First-principles data

Q: What does r2SCAN+rVV10 give for the etch step CHF3(g) → CF2 (near the surface, with no covalent bond to it) + F (on 1 Al) + H (on 1 O) (CHF3 breaking its C-F bond) on amorphous-phase Al2O3 with a clean, unfunctionalized surface (A_cell = 1.11 nm²) (remark: one patch of a glass that a learned potential made; other bonds change too)?
A: The scissile F–C bond length in the transition structure is 1.86 angstrom and the lower limit of the transition-state imaginary vibrational frequency is 752 1/cm.

Q: What does HSE06 hybrid DFT give for a defect pair of an O monovacancy and a substitutional La impurity at the Hf site in hafnium zirconate (Pc) (ordered alloy, lowest-energy configuration for each charge state) (remark: not checked against measurements)?
A: The (1-/0) thermodynamic transition level above the valence band edge is 4.54 eV, the pressure derivative of the (0/-1) level position above the valence-band maximum is 7 meV/GPa and the rate of change with pressure of E_C − E_T for the (0/-1) level is 4 meV/GPa.